r2SCAN+rVV10 run on Rb3KAu2As2 (Pm) finished: formation energy = -0.6 eV/atom